Computed values

orthorhombic La<sub>2</sub>Ti<sub>2</sub>O<sub>7</sub> (010) surface (Cmc2<sub>1</sub>, No. 36)
functional: r2SCAN+rVV10
surface formation energy: 0.86 J/m2

Y<sub>3</sub>VO<sub>6</sub> (21-34) surface (R-3, No. 148)
functional: r2SCAN
surface formation energy: 1.30 J/m2

Lu<sub>6</sub>Te<sub>2</sub>S (001) surface (P2<sub>1</sub>/c, No. 14)
functional: r2SCAN
surface formation energy: 0.94 J/m2

Ta<sub>4</sub>Nb<sub>4</sub>Ru (210) surface (I4/mmm, No. 139)
functional: r2SCAN+rVV10
surface formation energy: 3.09 J/m2

Sr<sub>4</sub>TeSe<sub>3</sub> (11-20) surface (R3m, No. 160)
functional: r2SCAN+rVV10
surface formation energy: 0.47 J/m2

Pb<sub>2</sub>In<sub>3</sub>Cl<sub>7</sub> (110) surface (Cmc2<sub>1</sub>, No. 36)
functional: r2SCAN
remark: perhaps lowered by a distortion
surface formation energy: 0.09 J/m2

BaBS3 (P21/c), (12-1) surface
functional: r2SCAN
surface formation energy: 0.42 J/m2

BaNdGaO<sub>4</sub> (110) surface (I4mm, No. 107)
functional: r2SCAN
surface formation energy: 1.02 J/m2

Ca<sub>2</sub>GeO<sub>4</sub> (112) surface (Cmc2<sub>1</sub>, No. 36)
functional: r2SCAN
remark: perhaps lowered by a distortion
surface formation energy: 0.76 J/m2

GaAlSb2 (R3m), (11-20) surface
functional: r2SCAN
surface formation energy: 0.61 J/m2

Co2MnAl (Fm-3m), (110) surface
functional: r2SCAN
surface formation energy: 2.36 J/m2

CrAl7 (Fm-3m), (111) surface
functional: r2SCAN
surface formation energy: 1.00 J/m2

Fe3Al (Fm-3m), (311) surface
functional: r2SCAN
surface formation energy: 2.21 J/m2

La<sub>3</sub>Bi<sub>3</sub>O<sub>11</sub> (110) surface (Pn-3, No. 201)
functional: r2SCAN
remark: perhaps lowered by a distortion
surface formation energy: 0.51 J/m2

NaInCl<sub>3</sub> (102) surface (P2<sub>1</sub>, No. 4)
functional: r2SCAN
remark: perhaps lowered by a distortion
surface formation energy: 0.19 J/m2

Ta<sub>5</sub>W (101) surface (C2/m, No. 12)
functional: r2SCAN+rVV10
surface formation energy: 3.03 J/m2

Hf6NiSb2 (P-62m), (10-10) surface, no spin
functional: r2SCAN
surface formation energy: 1.74 J/m2

Hf<sub>3</sub>P (110) surface (P4<sub>2</sub>/n, No. 86)
functional: r2SCAN
surface formation energy: 2.03 J/m2

CsCl-type MgPd (Pm-3m), (211) surface
functional: r2SCAN
surface formation energy: 1.37 J/m2

LaGaSe<sub>2</sub> (010) surface (Pm, No. 6)
functional: r2SCAN+rVV10
surface formation energy: 0.81 J/m2

Hf<sub>3</sub>Os (101) surface (I-42m, No. 121)
functional: r2SCAN
surface formation energy: 1.97 J/m2

YTa<sub>3</sub>N<sub>6</sub> (001) surface (P2<sub>1</sub>/m, No. 11)
functional: r2SCAN
remark: may be polar
surface formation energy: 1.40 J/m2

PdTe<sub>5</sub> (0001) surface (P-3m1, No. 164)
functional: r2SCAN
surface formation energy: 0.12 J/m2

calcium ferrite-type CaAl<sub>2</sub>O<sub>4</sub> (111) surface
functional: r2SCAN
surface formation energy: 1.66 J/m2